- Ta<sub>2</sub>N [No. 162], Ru diffusion by exchange with a vacancy, Ta-substitutional, in a pair with V_Ta, rich limits at Δμ<sub>i</sub> = 0 or zero vacancy formation energy, whichever is reached first, without other compounds: optB86b-vdW on r2SCAN geometries (remark: the same calculation in r2SCAN missed its lab check; diffusion in real samples may be far faster) activation energy of diffusion with equilibrium vacancies, Ta-rich 5.42 eV, activation energy of diffusion with equilibrium vacancies, N-rich 3.87 eV